* IrPS (space group P2_13, no. 198): HSE06 magnetic moment 0.00 μB per atom
* O24P6PoTaTi2 (space group R3, no. 146): r²SCANh (remark: the magnetic order is undecided) magnetic moment 0.00 μB per atom
* K3NaSn4O6 (space group R3): HSE06 magnetic moment 0.00 μB per atom
* ScNiB4 (space group Pbam): r2SCAN magnetic moment 0.00 μB per atom
* F2La3S2 (space group R-3m, no. 166): r2SCAN magnetic moment 0.00 μB per atom
* Cd4In4IrLi3Pd4 (space group P-43m, no. 215): r²SCAN+rVV10 magnetic moment 0.00 μB per atom
* Y2GeSe (space group R-3m): HSE06 magnetic moment 0.00 μB per atom
* yttrium indium oxide (space group P6_3cm, no. 185): HSE06 magnetic moment 0.00 μB per atom
* BaHfN2 (space group Pna2_1, no. 33): r2SCAN magnetic moment 0.00 μB per atom
* AlPt8 (space group P-31m, no. 162): r2SCAN magnetic moment 0.00 μB per atom
* ZrSiTe (space group P4/nmm): r²SCAN+rVV10 magnetic moment 0.00 μB per atom
* orthorhombic calcium silicon nitride: r2SCAN magnetic moment 0.00 μB per atom